Y4SiAs2Se (space group I-4m2) | DFT (PBEsol) | wavenumber of the lowest-lying optical phonon at the Brillouin zone centre (negative if imaginary) 95.16 cm^-1
RuPdGeSi (space group Pmn2_1) | DFT (PBEsol) | wavenumber of the lowest-lying optical phonon at the Brillouin zone centre (negative if imaginary) 93.13 cm^-1
Ti2VPd8 (space group C2/m) | SevenNet-0 (machine-learned potential) (remark: doubtful: it relaxed to a cell whose proportions differ from the given one's by over 8%) | wavenumber of the lowest-lying optical phonon at the Brillouin zone centre (negative if imaginary) -54.02 cm^-1
MoInO4 (space group P2_1/c) | DFT (PBEsol) | wavenumber of the lowest-lying optical phonon at the Brillouin zone centre (negative if imaginary) 59.55 cm^-1
Co4Zn (space group I4/m) | DFT (PBEsol) | wavenumber of the lowest-lying optical phonon at the Brillouin zone centre (negative if imaginary) 180.9 cm^-1
TiTaCu (space group P4/nmm) | MACE-MPA-0 (machine-learned potential) | wavenumber of the lowest-lying optical phonon at the Brillouin zone centre (negative if imaginary) 91.16 cm^-1
Fe7Co (space group Fmmm) | r2SCAN meta-GGA (remark: doubtful: it relaxed to a cell whose proportions differ from the given one's by over 8%) | wavenumber of the lowest-lying optical phonon at the Brillouin zone centre (negative if imaginary) -75.16 cm^-1
YSc4N5 (space group C2/m) | MACE-MPA-0 (machine-learned potential) | wavenumber of the lowest-lying optical phonon at the Brillouin zone centre (negative if imaginary) 166.9 cm^-1